When hexagonal CuNb4S8 (P63/mmc) is calculated with r2SCAN, the CIELAB lightness L* is 64, the CIELAB a* is -1, the colour coordinate b* is -8 and the chroma C* is 8.